{"compound": "Sc₃Si₅", "space_group": "#1", "system": "neutral scandium vacancy (8-fold site), 32-atom cell, Si-rich", "method": "PBEsol", "formation energy [eV]": 1.88}
{"compound": "Zr₂HfN₃", "space_group": "#187", "system": "neutral hafnium vacancy, 48-atom cell, from the pure elements", "method": "r2SCAN", "remark": "doubtful", "formation energy [eV]": 4.05}
{"compound": "AlNaSe₂", "space_group": "#12", "system": "neutral aluminum vacancy, 32-atom cell, from the pure elements", "method": "LDA", "remark": "doubtful: it includes the strain energy of another functional's geometry", "formation energy [eV]": 4.70}
{"compound": "Pb2Cd2SnSe5", "space_group": "C2/m", "system": "neutral Sn-on-Se antisite (next to 6 Pb), 30-atom cell, from the pure elements", "method": "LDA", "remark": "doubtful: it includes the strain energy of another functional's geometry", "formation energy [eV]": 2.56}
{"compound": "PtPdRb₂O₄", "space_group": "#6", "system": "neutral rubidium vacancy (next to 6 O and 3 Pt), 32-atom cell, from the pure elements", "method": "SevenNet-l3i5 (machine-learned potential)", "formation energy [eV]": 3.02}
{"compound": "Zn₃FeHf₄", "space_group": "#123", "system": "neutral iron vacancy, 32-atom cell, from the pure elements", "method": "r2SCAN", "remark": "doubtful: it includes the strain energy of another functional's geometry", "formation energy [eV]": 1.59}
{"compound": "Sn₃Zr₅S", "space_group": "#193", "system": "neutral zirconium vacancy (8-fold site), 36-atom cell, from the pure elements", "method": "MACE-MPA-0 (machine-learned potential)", "formation energy [eV]": 2.14}
{"compound": "Cd3Hg3S5Se", "space_group": "P1", "system": "neutral S interstitial, 36-atom cell, from the pure elements", "method": "r2SCAN+D3(BJ)-ATM", "formation energy [eV]": 1.29}
{"compound": "LaRh2Cu4", "space_group": "I4/mmm", "system": "neutral La-on-Rh antisite, 28-atom cell, from the pure elements", "method": "HSE06", "remark": "doubtful: it includes the strain energy of another functional's geometry", "formation energy [eV]": 0.84}
{"compound": "Zr₃HfSeTe₇", "space_group": "#6", "system": "neutral tellurium vacancy (site 4 of 7), 24-atom cell, from the pure elements", "method": "HSE06+D3(BJ)", "remark": "doubtful: it includes the strain energy of another functional's geometry", "formation energy [eV]": 3.85}
{"compound": "Ti3WSi8", "space_group": "C222", "system": "neutral Ti vacancy (site 1 of 2), 24-atom cell, from the pure elements", "method": "SCAN", "remark": "doubtful: it includes the strain energy of another functional's geometry", "formation energy [eV]": 3.50}
{"compound": "Sn₃PdBa₃", "space_group": "#2", "system": "neutral palladium vacancy, 28-atom cell, from the pure elements", "method": "r2SCAN", "remark": "doubtful: this method may have relaxed the cell to another structure than the given one", "formation energy [eV]": 1.30}
{"compound": "SnTaSe₂", "space_group": "#194", "system": "neutral tantalum vacancy, 32-atom cell, from the pure elements", "method": "r2SCAN-L", "remark": "doubtful: it includes the strain energy of another functional's geometry", "formation energy [eV]": 3.20}
{"compound": "Al₂Ga₄P₃Sb₃", "space_group": "#6", "system": "neutral gallium-on-antimony antisite defect (next to 1 Al and 3 Ga), 24-atom cell, from the pure elements", "method": "PET-OMat-S (machine-learned potential)", "formation energy [eV]": 0.96}
{"compound": "Ga₂CdO₄", "space_group": "#111", "system": "neutral hydrogen interstitial, 28-atom cell, from the pure elements", "method": "rSCAN", "remark": "doubtful: it includes the strain energy of another functional's geometry", "formation energy [eV]": 0.27}
{"compound": "Ta10Ge5Si", "space_group": "F222", "system": "neutral Ta vacancy (11-fold site), 32-atom cell, from the pure elements", "method": "PBEsol", "formation energy [eV]": 2.57}
{"compound": "NbHf₄C₅", "space_group": "#12", "system": "neutral hafnium vacancy (site 2 of 2), 30-atom cell, from the pure elements", "method": "TM", "remark": "doubtful: it includes the strain energy of another functional's geometry", "formation energy [eV]": 8.82}
{"compound": "Zr2PtGa2", "space_group": "P4/mbm", "system": "neutral H interstitial, 30-atom cell, from the pure elements", "method": "MS1", "remark": "doubtful: it includes the strain energy of another functional's geometry", "formation energy [eV]": -0.27}
{"compound": "SbSeCl", "space_group": "#11", "system": "neutral selenium-on-antimony antisite defect, 24-atom cell, from the pure elements", "method": "r2SCAN+D3(BJ)", "remark": "doubtful: it relaxed to a cell whose proportions differ from the given one's by over 8%", "formation energy [eV]": 2.05}
{"compound": "ordered Sn₀.₅Ge₀.₁Si₀.₄", "space_group": "#8", "system": "neutral germanium-on-silicon antisite defect (next to 4 Sn), 30-atom cell, from the pure elements", "method": "r2SCAN", "formation energy [eV]": -0.22}
{"compound": "TaTiAlO₆", "space_group": "#102", "system": "neutral tantalum-on-aluminum antisite defect, 36-atom cell, from the pure elements", "method": "LDA", "remark": "doubtful: it includes the strain energy of another functional's geometry", "formation energy [eV]": 1.38}
{"compound": "In₂BiSbTe₆", "space_group": "#8", "system": "neutral copper interstitial, 30-atom cell, from the pure elements", "method": "PET-OMAD-S (machine-learned potential)", "remark": "doubtful: it includes the strain energy of another functional's geometry", "formation energy [eV]": 0.28}
{"compound": "RhCo5Pt2", "space_group": "I4/mmm", "system": "neutral Co vacancy (next to 6 Co, 4 Pt and 2 Rh), 32-atom cell, from the pure elements", "method": "PBEsol", "formation energy [eV]": 1.73}
{"compound": "AgZrHf", "space_group": "#129", "system": "neutral hafnium vacancy, 24-atom cell, from the pure elements", "method": "MS1", "remark": "doubtful: it includes the strain energy of another functional's geometry", "formation energy [eV]": 2.77}